{"formula": "gas-phase reaction B(SH)3 → B(SH)2 + SH", "xc": "ωB97M(2)//PBE0-D3(BJ)", "remark": "not checked against measurements", "bond dissociation enthalpy at 298 K [kJ/mol]": 425.8}
{"formula": "bare (110) face of tungsten", "case": "reaction C5H7O2* + NH3 → Hacac + NH2* at a full inhibitor layer of acetylacetone (enol) (bound by Hacac → C5H7O2* + ½ H2; 2.7 per nm²), surface cell area 1.48 nm², p = 10 Pa", "xc": "transition-state theory on r2SCAN+rVV10", "remark": "this method missed its lab check on layers' densities and losses; the loss may only thin the layer", "log10 of the net rate per site in s⁻¹, ignoring competing reactions (150 °C)": -15.9, "log10 of the net rate per site in s⁻¹, ignoring competing reactions (250 °C)": -11.3, "log10 of the net rate per site in s⁻¹, ignoring competing reactions (350 °C)": -8.3, "log10 of the net rate per site in s⁻¹, ignoring competing reactions (450 °C)": -6.0}